DFT results

VMoO5 (P4/n), Fe substituting for Mo, 1 in 4 by HSE06 → net spin moment of the cell 4 μB, largest spin moment on one atom 3.809 μB
Au3ScO6 (P-1, No. 2), lead substitutional on gold (site 2 of 3), 4.76% Pb by PBEsol → net spin moment of the cell 1 μB, largest spin moment on one atom 0.129 μB
Zn3MgSeTe3 (R3m, No. 160), arsenic substitutional on selenium, 1 in 4 by HSE06 (remark: doubtful) → net spin moment of the cell 0.250 μB, largest spin moment on one atom 0.048 μB
Ni2BaP2O8 (R-3, No. 148), silicon substitutional on phosphorus, 1 in 8 by BEEF-vdW (remark: not the ground state) → net spin moment of the cell 15 μB, largest spin moment on one atom 1.589 μB
HgRb2C4N4 (Fd-3m, No. 227), phosphorus substitutional on carbon, 1 in 16 by MN15-L → net spin moment of the cell 1 μB, largest spin moment on one atom 0.295 μB
tetragonal strontium hafnate, antimony substitutional on hafnium, 1 in 6 by r2SCAN (remark: doubtful: the moment doesn't fit the electron count, so bands are partly filled on this k-mesh) → net spin moment of the cell 0.750 μB, largest spin moment on one atom 0.170 μB
In3Al5N8 (Cm), Pb substituting for Al (site 4 of 5), 1 in 10 by HLE17 (remark: doubtful: the moment doesn't fit the electron count, so bands are partly filled on this k-mesh) → net spin moment of the cell 0.883 μB, largest spin moment on one atom 0.214 μB
Zn5Hg3S7Se (P3m1, No. 156), neutral mercury monovacancy (site 3 of 3), 48-atom cell by r2SCAN+D3(BJ)-ATM (remark: doubtful: the moment doesn't fit the electron count, so bands are partly filled on this k-mesh) → net spin moment of the cell 0.556 μB, largest spin moment on one atom 0.092 μB
AlGa3P2As2 (Cmm2, No. 35), neutral antisite aluminum on the arsenic sublattice, 32-atom cell by r2SCAN (remark: doubtful: the moment doesn't fit the electron count, so bands are partly filled on this k-mesh) → net spin moment of the cell 0.889 μB, largest spin moment on one atom 0.136 μB
Zn6MgS7 (R3m, No. 160), neutral zinc monovacancy (site 3 of 6), 42-atom cell by r2SCAN+rVV10 (remark: doubtful: the moment doesn't fit the electron count, so bands are partly filled on this k-mesh) → net spin moment of the cell 1.748 μB, largest spin moment on one atom 0.267 μB
Ba2TiO4 (P21/c), H substituting for O (site 1 of 4), 1 in 16 by PBEsol → net spin moment of the cell 1 μB, largest spin moment on one atom 0.310 μB
CZTSe (Cu2ZnSnSe4) (I-42m, No. 121), hafnium substitutional on copper, 1 in 8 by HSE06 (remark: doubtful) → net spin moment of the cell 0.250 μB, largest spin moment on one atom 0.111 μB
Al4Ga4As7Sb (Cm, No. 8), neutral aluminum monovacancy (site 4 of 4), 32-atom cell by PBEsol+SOC (remark: doubtful: the moment doesn't fit the electron count, so bands are partly filled on this k-mesh) → net spin moment of the cell 0.780 μB, largest spin moment on one atom 0.183 μB, largest orbital moment on one atom, in size 0.003 μB
MgSr2TeO6 (C2/m, No. 12), chlorine substitutional on oxygen (5-fold site), 1 in 24 by PBEsol → net spin moment of the cell 0.926 μB, largest spin moment on one atom 0.132 μB
BaTlAs (P3m1), Cd substituting for Tl, 1 in 9 by PBEsol0 → net spin moment of the cell 1 μB, largest spin moment on one atom 0.121 μB
ZnN6 (C2, No. 5), fluorine substitutional on nitrogen (site 4 of 8), 2.78% F by r2SCAN+rVV10 → net spin moment of the cell 2 μB, largest spin moment on one atom 0.610 μB
InSiTe3 (P-31m, No. 162), molybdenum substitutional on tellurium, 1 in 18 by HSE06 (remark: doubtful) → net spin moment of the cell 2 μB
ZnHgMg2S4 (P3m1, No. 156), neutral fluorine at an interstitial site, 32-atom cell by AK13 (remark: doubtful: the moment doesn't fit the electron count, so bands are partly filled on this k-mesh) → net spin moment of the cell 0.558 μB, largest spin moment on one atom 0.084 μB
MnRbO2 (P-1, No. 2), neutral rubidium monovacancy (7-fold site), 24-atom cell by LDA+U (remark: not the ground state) → net spin moment of the cell 23 μB, largest spin moment on one atom 3.787 μB
Sn2GeSi3N8 (C2/m, No. 12), aluminum substitutional on silicon (6-fold site), 1 in 6 by r2SCAN (remark: doubtful: the moment doesn't fit the electron count, so bands are partly filled on this k-mesh) → net spin moment of the cell 0.719 μB, largest spin moment on one atom 0.109 μB
InNaK2Br4 (P2/m, No. 10), lead substitutional on indium, 1 in 4 by PBEsol → net spin moment of the cell 1 μB, largest spin moment on one atom 0.371 μB
NiAs-type magnesium telluride, silicon substitutional on tellurium, 1 in 24 by r2SCAN → net spin moment of the cell 2 μB, largest spin moment on one atom 0.780 μB
WZn2MgN4 (I-42m, No. 121), gold substitutional on magnesium, 1 in 5 by r2SCAN → net spin moment of the cell 1 μB, largest spin moment on one atom 0.307 μB
CuAsO4 (C2/c, No. 15), neutral antisite copper on the arsenic sublattice, 36-atom cell by SCAN+rVV10 → net spin moment of the cell 4 μB, largest spin moment on one atom 0.843 μB
Zr3S4Se2 (P-3m1, No. 164), vanadium substitutional on zirconium (next to 6 S), 16.7% V by rVV10 → net spin moment of the cell 1.031 μB, largest spin moment on one atom 1.329 μB
SnCdNa2Br6 (R3, No. 146), neutral bromine self-interstitial, 30-atom cell by PBEsol (remark: doubtful: the moment doesn't fit the electron count, so bands are partly filled on this k-mesh) → net spin moment of the cell 0.778 μB, largest spin moment on one atom 0.175 μB
manganese pyroantimonate (Mn2Sb2O7) (Fd-3m, No. 227), nitrogen substitutional on oxygen (4-fold site), 1 in 28 by r2SCAN (remark: not the ground state) → net spin moment of the cell 38.97 μB, largest spin moment on one atom 4.473 μB
indium disilicate (In2Si2O7) (Fd-3m, No. 227), arsenic substitutional on oxygen (4-fold site), 1 in 28 by r2SCAN → net spin moment of the cell 1 μB, largest spin moment on one atom 0.218 μB
YC3O6H3 (R3m), Br substituting for O (2-fold site), 1 in 12 by r2SCAN → net spin moment of the cell 1 μB
TiSn4S5Se5 (P3m1), Br substituting for Se (site 3 of 5), 1 in 15 by HSE06+D3(BJ) (remark: doubtful) → net spin moment of the cell 0.500 μB, largest spin moment on one atom 0.055 μB
MoSc2O6 (P42/mnm, No. 136), neutral scandium monovacancy, 36-atom cell by r2SCAN+D3(BJ) → net spin moment of the cell 1 μB, largest spin moment on one atom 0.924 μB
chalcopyrite silver indium telluride, antimony substitutional on tellurium, 1 in 16 by r2SCAN (remark: doubtful: the moment doesn't fit the electron count, so bands are partly filled on this k-mesh) → net spin moment of the cell 0.750 μB, largest spin moment on one atom 0.184 μB